First-principles data

lead sulfide (Pb6S5) (space group C2/m, monoclinic), Tl_Pb center (site 2 of 2), 1 in 18 / LDA / calculated highest occupied to lowest unoccupied eigenvalue gap: 0.000 eV
GaIn7P7Sb (space group Cm, monoclinic) / SG4 / calculated highest occupied to lowest unoccupied eigenvalue gap: 0.023 eV